LAK predicts that the neutral Ge vacancy (V(Ge)) (site 1 of 3) in monoclinic ordered Ge1.5Si1.5N4 (space group Cc, no. 9) (28-atom cell, from the pure elements) (remark: doubtful: it includes the strain energy of another functional's geometry) has a formation energy of 7.41 eV.
SevenNet-l3i5 (machine-learned potential) predicts that the neutral C interstitial (C(i)) in hexagonal Ti4Ir3 (space group P63/m, no. 176) (28-atom cell, Ti-rich) has a formation energy of -0.96 eV.
optB88-vdW predicts that the neutral Cu vacancy (V(Cu)) (next to 1 Au and 11 Cu) in orthorhombic AuCu4 (space group Immm, no. 71) (35-atom cell, Cu-rich) (remark: doubtful: it includes the strain energy of another functional's geometry) has a formation energy of 0.80 eV.
DFT-PBEsol predicts that the neutral Sn vacancy (V(Sn)) (5-fold site) in tetragonal La2Rh4GaSn3 (space group P-4m2, no. 115) (30-atom cell, from the pure elements) has a formation energy of 2.51 eV.
MACE-MPA-0 (machine-learned potential) gives neutral Ru on the Ti site (Ru(Ti)) in cubic TiTaMoRu (space group F-43m, no. 216) (32-atom cell, from the pure elements) a formation energy of 1.84 eV.
DFT-PBEsol predicts that the neutral N vacancy (V(N)) in cubic Zr4BN3 (space group Pm-3m, no. 221) (32-atom cell, from the pure elements) (remark: doubtful) has a formation energy of 3.61 eV.
r2SCAN-L predicts that the neutral Ca vacancy (V(Ca)) (8-fold site) in orthorhombic Ca5Ga2Al (space group Fmmm, no. 69) (32-atom cell, from the pure elements) (remark: doubtful: it includes the strain energy of another functional's geometry) has a formation energy of 2.05 eV.
DFT-HSE06 predicts that the neutral O vacancy (V(O)) (site 4 of 4) in triclinic NaMoO2 (space group P-1, no. 2) (32-atom cell, from the pure elements) (remark: doubtful: it includes the strain energy of another functional's geometry) has a formation energy of 5.44 eV.
MACE-MPA-0 (machine-learned potential) gives a neutral Mo vacancy in W3MoC4 (space group P-6m2) (32-atom cell, from the pure elements) a formation energy of 4.79 eV.
AM05 predicts that the neutral Ni vacancy (V(Ni)) in tetragonal CeNiSb2 (space group P4/nmm, no. 129) (32-atom cell, from the pure elements) (remark: doubtful: it includes the strain energy of another functional's geometry) has a formation energy of 0.48 eV.
DFT-PBEsol predicts that the neutral Te vacancy (V(Te)) (next to 1 Cr and 3 Cu) in monoclinic BaCuCrTe3 (space group P21/m, no. 11) (24-atom cell, from the pure elements) has a formation energy of 2.48 eV.
optB86b-vdW gives a neutral F vacancy in PbBiO2F (space group P21/m) (30-atom cell, from the pure elements) (remark: doubtful: it includes the strain energy of another functional's geometry) a formation energy of 4.80 eV.